First-principles data

## Ca3Cd2N (P-3m1)
r2SCAN results
density: 3.95 g/cm³
cohesive energy: 2.69 eV/atom
states at Fermi level: 0.642 per eV per atom

## NaPd2Tl3 (P6/mmm)
r2SCAN results
density: 9.26 g/cm³
cohesive energy: 2.67 eV/atom
states at Fermi level: 0.432 per eV per atom

## Na2TiO3 (C2/m)
r2SCAN results
density: 3.60 g/cm³
energy above competing phases: 6 meV/atom
cohesive energy: 5.22 eV/atom
experimental value: Na2TiO3 (phase not stated): density = 3.19 g/cm³

## TlCuSb2Te4 (R3m)
r2SCAN results
density: 6.74 g/cm³
energy above competing phases: 24 meV/atom
cohesive energy: 2.67 eV/atom